{"compound": "InAg2YO4", "space_group": "P-3m1, #164", "system": "evaluated at temperature T = 600 K", "method": "r2SCAN meta-GGA", "phonon frequency below which 50% of the heat is carried [cm^-1]": 77, "phonon frequency below which 90% of the heat is carried [cm^-1]": 217}
{"compound": "ZnLaSbS", "space_group": "R-3m, #166", "system": "evaluated at temperature T = 300 K", "method": "r²SCAN+rVV10", "phonon frequency below which 50% of the heat is carried [cm^-1]": 40, "phonon frequency below which 90% of the heat is carried [cm^-1]": 96}
{"compound": "K4MgBr6", "space_group": "R-3c", "system": "at 300 K", "method": "r²SCAN+rVV10", "phonon frequency below which 50% of the heat is carried [cm^-1]": 27, "phonon frequency below which 90% of the heat is carried [cm^-1]": 79}
{"compound": "CF-type Al2CaO4", "system": "evaluated at temperature T = 300 K", "method": "r2SCAN meta-GGA", "phonon frequency below which 50% of the heat is carried [cm^-1]": 152, "phonon frequency below which 90% of the heat is carried [cm^-1]": 345}